- Ru$_{7}$Si$_{2}$O$_{12}$ in C2/c, No. 15: DFT-r2SCAN (remark: doubtful: two programs disagree under PBEsol) density of states within about 0.4 eV of the Fermi level 0.435 states/eV per atom